DFT results

With r2SCAN meta-GGA, we obtain for a (100)-oriented surface of PtCoW2 [I4/mmm] (9.4 Å thick film) a density of states within about 0.2 eV of the Fermi energy of 0.878 states/eV per atom.
With r²SCAN+D3(BJ), we obtain for a (10-10)-oriented surface of GaZr2 [P63/mmc] (4.2 Å thick film) a density of states within about 0.2 eV of the Fermi energy of 1.532 states/eV per atom.
With DFT (PBEsol), we obtain for a (100)-oriented surface of NiCo2Fe2 [I4mm] (4.9 Å thick film) a density of states within about 0.2 eV of the Fermi energy of 1.223 states/eV per atom, a spin polarization near E_F of -67.78 % and a maximum site-projected spin moment of 2.854 μ_B.
With HSE06 hybrid DFT, we obtain for a (110) film of GaZn2Au (≈7-Å-thick layer) a density of states within about 0.2 eV of the Fermi energy of 0.228 states/eV per atom.
Calculations on a (100)-oriented surface of Al2BaGe2 [I4/mmm] (6.4 Å thick film) with DFT (PBEsol) (remark: doubtful) yield a density of states within about 0.2 eV of the Fermi energy of 0.415 states/eV per atom.
With DFT (PBEsol), we obtain for Bi2SnAu2 [P21/m] a density of states within about 0.2 eV of the Fermi energy of 0.390 states/eV per atom.
Calculations on CrW [P4/nmm] with DFT (PBEsol) yield a density of states within about 0.2 eV of the Fermi energy of 0.641 states/eV per atom and a mean Fermi velocity ⟨v_F⟩ of 3.896 10⁵ m/s.
Calculations on a (101)-oriented surface of Hf5Te4 [I4/m] (10.5 Å thick film) with HSEsol yield a density of states within about 0.2 eV of the Fermi energy of 0.433 states/eV per atom.
Calculations on a (001)-oriented surface of ZnNi4O5 [Immm] (21.9 Å thick film) with DFT (PBEsol) (remark: not the ground state; doubtful: the cells may be in different spin or electronic states, so their differences needn't come from the stated change) yield a density of states within about 0.2 eV of the Fermi energy of 0.544 states/eV per atom, a spin polarization near E_F of -37.72 % and a maximum site-projected spin moment of 1.499 μ_B.
Calculations on a (100) film of La2MgP2 (≈12-Å-thick layer, indices in the ordered crystal's lattice basis) with HSE06 hybrid DFT yield a density of states within about 0.2 eV of the Fermi energy of 0.325 states/eV per atom.
Calculations on a (001)-oriented surface of Ga2Co [Cmcm] (17.2 Å thick film) with DFT (PBEsol) yield a density of states within about 0.2 eV of the Fermi energy of 0.495 states/eV per atom.
Calculations on a (101)-oriented surface of Ir5MoV4 [P4/mmm] (10.8 Å thick film) with HSE06 hybrid DFT yield a density of states within about 0.2 eV of the Fermi energy of 0.599 states/eV per atom.
With BLYP, we obtain for a (010)-oriented surface of AlGa2Ru3 [Cmmm] (19.0 Å thick film) a density of states within about 0.2 eV of the Fermi energy of 0.950 states/eV per atom.
Calculations on a (100)-oriented surface of AlHf2 [I4/mcm] (13.5 Å thick film) with HSE06 hybrid DFT yield a density of states within about 0.2 eV of the Fermi energy of 0.594 states/eV per atom.
Calculations on a (11-20)-oriented surface of Sn3Cu2Au [R-3] (3.6 Å thick film) with optB88-vdW yield a density of states within about 0.2 eV of the Fermi energy of 0.621 states/eV per atom.
With v2-sregTM, we obtain for a (100)-oriented surface of Co2RuTa [I4/mmm] (3.7 Å thick film) a density of states within about 0.2 eV of the Fermi energy of 1.015 states/eV per atom, a spin polarization near E_F of -33.36 % and a maximum site-projected spin moment of 1.227 μ_B.
With rev-vdW-DF2, we obtain for NbHfTiC3 [I4mm] a density of states within about 0.2 eV of the Fermi energy of 0.265 states/eV per atom.
With optB86b-vdW, we obtain for a (100)-oriented surface of PdTi2Si2 [P4/mbm] (6.2 Å thick film) a density of states within about 0.2 eV of the Fermi energy of 0.816 states/eV per atom.
Calculations on a sheet of ReMoTiS6 [Cm] (1-layer-thick film) with r²SCAN+rVV10 yield a density of states within about 0.2 eV of the Fermi energy of 0.183 states/eV per atom.
With HISS, we obtain for a (001)-oriented surface of Rh4YGe2 [P42/mnm] (5.8 Å thick film) a density of states within about 0.2 eV of the Fermi energy of 0.547 states/eV per atom.
Calculations on a (100)-oriented surface of ZnAg2Ca3 [Cmmm] (7.7 Å thick film) with rev-vdW-DF2 yield a density of states within about 0.2 eV of the Fermi energy of 0.898 states/eV per atom.
Calculations on a (10-10)-oriented surface of NiPd5 [R32] (6.7 Å thick film) with DFT (PBEsol) yield a density of states within about 0.2 eV of the Fermi energy of 1.605 states/eV per atom and a maximum site-projected spin moment of 1.030 μ_B.
With BEEF-vdW, we obtain for a (11-20)-oriented surface of ordered YCuGe0.5Sn0.5 [P3m1] (8.7 Å thick film) (remark: doubtful) a density of states within about 0.2 eV of the Fermi energy of 0.385 states/eV per atom.
Calculations on a (11-20) film of PdBa2Ge (ca. 9 Å thick, in the ordered crystal's own setting, outermost Pd sites occupied by Au) with DFT (PBEsol) yield a density of states within about 0.2 eV of the Fermi energy of 0.659 states/eV per atom.